According to rev-vdW-DF2, the reaction CoCp2* → Co(cyclo[CCHCHCHCH])(Cp)* + H* on Co(0001) (remark: this method puts whole depositions too far uphill) has a reaction energy relative to isolated adsorbed species, without coadsorbate interactions of -1.62 eV.
At the PBEsol + non-self-consistent spin-orbit coupling on rescaled r2SCAN geometries level, a free-standing 0.44 nm thick (0001) film of NbSi2 in P6222 (2 atomic layers, 300 K, current along [10-10]) (remark: not checked against measurements) shows a ballistic conductance per unit width G/W of 4.34 G₀/nm, a ballistic conductance per unit cross-sectional area of 0.768 ×10¹⁵ S/m², a (G<sub>bal</sub>/A)/(G<sub>bal</sub>/A)_bulk of 2.20 and a relative conductivity σ/σ<sub>bulk</sub> (constant-τ approximation, same τ for both) of 2.88.
At the HSE06 ΔSCF on r2SCAN geometries level, an In atom (with a share of the trapped electrons; neighbours O at 2.11, 2.12, 2.16, 2.36 and 2.44 Å; nearest metal In at 2.79 Å; 4.25 Å from the defect) at interstitial H (charge -1; as a hydroxyl; nearest metals Zn at 2.4 Å, Zn at 2.5 Å, Zn at 2.6 Å, Zn at 2.6 Å and Zn at 2.7 Å) in amorphous InZnO_x (In/Zn = 1/3) (remark: not checked against measurements; a learned potential made the glass; it may ionize in a larger cell; metals trap two of the electrons, and in HSE06 such forms are almost never as stable as charge +1; without the cell's charged background, about 0.2 eV higher per unit of positive charge) shows an In 3d core-level binding energy shift relative to the In average in the defect-free film of -0.57 eV.
According to DFT (PBEsol), Ru adatom (single) on Ru(0001), top layer Ru_3Au in composition (remark: the same calculation in r2SCAN+rVV10 missed its lab check on metal adatoms; the added element's arrangement is assumed) has an energy change on adsorbing an isolated atom on the surface (negative if bound) of -6.415 eV.
According to detailed balance with unit sticking on r2SCAN+rVV10//rev-vdW-DF2, SiI<sub>4</sub> adsorbed on CoSi(100) exposing both Co and Si atoms (remark: the same calculation in rev-vdW-DF2 missed its lab check on binding energies; an adsorbate has partly split; the slab's lower magnetic state isn't used) has a log10 of the thermal desorption rate constant k<sub>des</sub> in s⁻¹ at 200 °C of -20.4, a log10 of the thermal desorption rate constant k<sub>des</sub> in s⁻¹ at 300 °C of -14.0 and a log10 of the thermal desorption rate constant k<sub>des</sub> in s⁻¹ at 400 °C of -9.5.
According to DFT (r2SCAN), layered hexagonal AlN alloyed with Sc (41.7% of the cation sublattice), flat layers imposed (0 GPa, Al<sub>28</sub>Sc<sub>20</sub>N<sub>48</sub> quasirandom supercell, single configuration) (remark: not checked against measurements) has an energy relative to the wurtzite phase of 47.7 meV per formula unit.
According to DFT (r2SCAN), Ge-substituted InAs (F-43m, 3.7% Ge occupancy on the As site, 6.6×10²⁰ cm⁻³) (periodically arranged neutral impurities, cell dimensions from r2SCAN+rVV10 for the undoped crystal, no spin-orbit interaction) (remark: the same calculation in HSE06 missed its lab check) has a calculated ΔE<sub>g</sub> on doping (host-like band edges) of -0.061 eV.
At the rev-vdW-DF2//r2SCAN+rVV10 level, the reaction O-H* + MoO2Cl2 → O-MoOCl2(OH)* on amorphous Ta2O5 with 4.7 OH per nm² (1.27 nm² cell) (remark: r2SCAN+rVV10 missed its lab check on barriers; a lower path may exist; a proton moves first, over the path's highest saddle; includes a surface proton's move; one patch of a glass that a learned potential made; other bonds change too; the slab has a lower form) shows a ΔE‡ (from the adsorbed state) of 0.11 eV.
According to DFT (r2SCAN), a single interstitial Pd atom in a-Ta<sub>50</sub>Si<sub>20</sub>N<sub>30</sub> (starting positions at the largest voids, after relaxation, mean over sites) (remark: a learned potential made the glass) has a net Bader charge on Pd at the saddle point of the lowest-barrier jump of -1.19 e, a QTAIM atomic volume of Pd at the saddle point of the hop with the smallest migration barrier of 19.8 Å³, a local moment on the Pd atom at the top of the lowest migration barrier of 0.0 μB and a shortest interatomic distance to Pd at the saddle point of the minimum-barrier jump of 2.24 angstrom.
According to r2SCAN+rVV10 with PBEsol's Born charges and ε∞, Zr-substituted perovskite SrTiO<sub>3</sub> (1 Zr on Ti sites per 4 formula units) (single-domain (110) thin film, -2% in-plane biaxial strain, P1 structure, pseudocubic notation with a ≤ b, 0 K, strain held fixed) (remark: this method missed its lab check; for one orientation of the dopants; seems to include a switch that may be irreversible; the cell is polar, so this may be a frozen ferroelectric's response; r2SCAN+rVV10 missed a lab check of how strain shifts anatase's soft mode; omits the quantum motion that keeps real SrTiO3 non-polar) has an induced OOP polarization at 1 MV/cm (dielectrically softer sense) of 33.44 μC/cm² and an energy density ∫E dP on charging to 1 MV/cm in the softer of the two out-of-plane directions of 2.37 J/cm³.
According to HSE06-D3(BJ)//r2SCAN+rVV10, the reaction GaCl2* + F* → Ga vacancy + GaFCl2(g) at a top Ga atom (originally bonded to 5 F) on amorphous GaF<sub>3</sub> (1.39 nm² surface cell) (remark: not checked against measurements; a state may be metastable; one site of one small amorphous model) has an energy cost of releasing the etch product from the surface into the gas phase of 2.52 eV.
At the r2SCAN-D4//ωB97X-D3(BJ) level, dissociative electron attachment to gas-phase SnH<sub>2</sub>(NH<sub>2</sub>) producing SnH<sub>2</sub>⁻ and NH<sub>2</sub> (remark: not checked against measurements) shows a thermodynamic threshold energy at 0 K of 0.80 eV.
According to r2SCAN+rVV10+SOC, free-standing monolayer 1T-SnS2 has a calculated energy gap of 1.96 eV.
At the PBE0-D3(BJ)//ωB97X-D3(BJ) level, the gas-phase ion-pair formation e⁻ + SiMeCl2 → SiCl2⁻ + CH3⁺ + e⁻ (remark: not checked against measurements) shows a thermodynamic threshold energy at 0 K of 10.86 eV.
According to a mean-field microkinetic model on r2SCAN+rVV10//rev-vdW-DF2 (worse than guessing on published processes), thermally activated (plasma-free) ALD of TaSi<sub>2</sub> on TaSi<sub>2</sub>(10-12) with Si termination, half-cycles in the order TaI<sub>5</sub>, SiH<sub>2</sub>I<sub>2</sub> (doses: 10 Pa for 2 s then 100 Pa for 10 s, with 5 s purges) (remark: this model missed its lab check; growth from the precursor alone may be false; saturation is unsure, as dense layers rebuild the surface; no growth of TaSi2; that may be false, as this functional puts deposition too far uphill) has a net Si atom uptake per ALD cycle at 100 °C of 0.00 atoms/nm² and a net Ta atom uptake per ALD cycle at 100 °C of 0.00 atoms/nm².
According to hybrid DFT (HSE06), Al on Si's site next to interstitial Cu in alpha-quartz SiO2 in P3221 (charge +1, spin 1/2, about C1 symmetry, nucleus: O with 2 Si at 1.63 to 1.64 Å, 2.62 Å from the atom with the most spin) has a PAW-sphere p spin population of the atom of 0.011 electrons.
At the LAK on r2SCAN geometries level, a Ga atom (bonded to 5 O; 3.96 Å from the defect) at an O vacancy (charge 0; the missing O was bonded to 1 In and 3 Zn; nearest metals Zn at 1.6 Å, In at 1.7 Å, Zn at 1.8 Å, Zn at 2.8 Å and Zn at 3.3 Å) in amorphous InGaZnO4 (remark: such values missed their lab check; a learned potential made the glass; includes a lasting rearrangement of the glass) shows a quadrupole interaction constant C_Q of the ⁷¹Ga nucleus of 3.7 MHz.
According to DFT (r2SCAN), an In atom (bonded to 6 O; 3.94 Å from the defect) at an O vacancy (charge 0; the missing O was bonded to 3 In and 1 Zn; nearest metals In at 1.5 Å, Zn at 1.8 Å, In at 2.3 Å, In at 2.9 Å and Zn at 3.3 Å) in amorphous mixed oxide of indium, gallium and zinc in the atomic proportions 5:1:6 (remark: such values missed their lab check, which had only other elements; a learned potential made the glass) has a C_Q (e²qQ/h) of ¹¹⁵In of -90 MHz and an asymmetry parameter η of the electric field gradient tensor of 0.20.
At the harmonic transition-state theory on optB88-vdW//rev-vdW-DF2 level, the reaction CH3NCH* → CH2NCH* + H* on Al-terminated θ-CuAl2(001) (remark: the same calculation in rev-vdW-DF2 missed its lab check on barriers) shows a log10 of the forward rate constant in s⁻¹ at 200 °C of 4.4, a log10 of the forward rate constant in s⁻¹ at 300 °C of 5.8, a log10 of the forward rate constant in s⁻¹ at 400 °C of 6.7 and a log₁₀(k_−1/s⁻¹), reverse step, per site with θ = 1 for each reacting adsorbate, T = 300 °C of 8.2.
According to transition-state theory with Eckart tunneling on ωB97M-V//ωB97X-D3(BJ), the vapor-phase conversion of AlH(CH<sub>3</sub>)<sub>2</sub> and OH into Al(CH<sub>3</sub>)<sub>2</sub> and H<sub>2</sub>O by an abstraction mechanism (remark: in ωB97M-V at 300 °C it's limited by collisions, so only an upper bound; overstated, as the saddle lies below the reactants) has a log10 rate constant (cm3 molecule-1 s-1, 100 °C, high-P limit) of -9.2, a log10 rate constant (cm3 molecule-1 s-1, 200 °C, high-P limit) of -9.2, a log10 rate constant (cm3 molecule-1 s-1, 300 °C, high-P limit) of -9.1 and a log10 rate constant (cm3 molecule-1 s-1, 400 °C, high-P limit) of -9.1.
According to r2SCAN+rVV10, the reaction Si-O + H2 → Si-H + H-O of one molecule with one Si-O bond in a-HfSiO<sub>4</sub> (scissile bond of 1.6 Å chosen to give a low-energy product, attacked Si center 4-fold coordinated by O, departing O 2-fold by Si with a bond angle of 130°) (remark: a learned potential made the glass; the attacked bond doesn't fully break) has a zero-point vibrational energy (ZPVE) correction to the saddle-point energy relative to the free molecule and the gas-free glass of 0.10 eV and a change in zero-point energy on reaction (from the free molecule and the empty glass) of 0.26 eV.
At the r2SCAN with HSE06 band edges level, Y on the C site in 3C-SiC in F-43m, cubic (optimal growth conditions for doping, Y at -1.62 eV and C at -0.4 eV on a chemical-potential scale where the pure elements are 0) (remark: not converged with the cell's size; the defect may not keep this charge in a larger cell; an unsure finite-size correction; not checked against measurements) shows an E<sub>form</sub> at the VBM (q = +5) of 7.35 eV.
According to scalar-relativistic MP2, the Se + Xe system (two neutral atoms in free space) (zero of energy at infinitely separated atoms, lowest electronic state obtained) (remark: not checked against measurements) has a pair potential V(r) at r = 2.4 Å of 0.946 eV, a pair potential V(r) at r = 2.6 Å of 0.812 eV, a pair potential V(r) at r = 2.8 Å of 0.554 eV, a pair potential V(r) at r = 3 Å of 0.260 eV, a pair potential V(r) at r = 3.25 Å of 0.082 eV and a pair potential V(r) at r = 3.5 Å of 0.008 eV.
According to r2SCAN+rVV10 with PBEsol's Born charges and ε∞, Al-doped rutile TiO<sub>2</sub> with 2 Al replacing Ti and 1 O vacancy per 8 formula units (lowest-energy configuration found, (110) film coherently strained to RuO<sub>2</sub>, space group Cm, ideal rutile axes with a ≤ b, single domain at 0 K and constant strain) (remark: this method missed its lab check; the cell is polar, so this may be a frozen ferroelectric's response; undoped rutile TiO2 comes out much too soft) has a ⟨ε<sub>s</sub>⟩ of 42.3, a zero-frequency dielectric constant for E ⊥ film plane of 31.6, a static dielectric constant ε<sub>0</sub> in the a direction of 32.0, a static permittivity in the b direction of 32.0 and a static dielectric constant along c of 62.9.